{"compound": "BaPdZnAs2", "space_group": "C2/m", "system": "+0.8% biaxial strain in the (001) plane", "method": "DFT-PBE", "longest As–neighbour distance in the first coordination sphere [Å]": 2.646, "lattice strain perpendicular to the (001) planes [%]": -0.468}